First-principles data

With SevenNet-l3i5 (machine-learned potential), we obtain for a two-dimensional (2D) nanosheet of Ta3SeS5 (remark: doubtful: the cell and its end members may not have kept one structure) an energy of mixing from TaS2 and TaSe2 as such sheets of -1.693 meV/atom.